Task: estimate the ωB97X-D3(BJ) result for gaseous AuMe3(PMe3)⁺ (doublet, cation of: trimethyl(trimethylphosphine)gold).
Answer: shortest Au–C bond length (central atom to ligand) 2.062 angstrom, largest Au–C separation between centre and ligand 2.149 angstrom, gold–phosphorus distance 2.390 angstrom, minimum C-Au-C angle 87 degrees, largest carbon–gold–carbon bond angle 154 degrees and smallest C–Au–P valence angle 94 degrees

Task: estimate the PBE0-D3(BJ) result for gaseous AuMe3(SMe2).
Answer: shortest center-to-ligand Au-C distance 2.038 angstrom, longest Au–C distance from central atom to ligand 2.108 angstrom, distance from the central Au to the ligand S atom 2.400 angstrom, q(Au) of the central atom, IAO 0.91 e and Q_Bader of the central Au 0.41 e

Task: estimate the PBE0-D3(BJ) result for gaseous AuMe3(PEt3).
Answer: shortest center-to-ligand Au-C distance 2.064 angstrom, longest Au–C distance from central atom to ligand 2.107 angstrom, distance from the central Au to the ligand P atom 2.337 angstrom, q(Au) of the central atom, IAO 0.91 e and Q_Bader of the central Au 0.32 e

Q: What does PBE0-D3(BJ) give for gaseous AuMe3(PF3)?
A: The shortest center-to-ligand Au-C distance is 2.054 angstrom, the longest Au–C distance from central atom to ligand is 2.128 angstrom, the distance from the central Au to the ligand P atom is 2.263 angstrom, the q(Au) of the central atom, IAO is 0.92 e and the Q_Bader of the central Au is 0.34 e.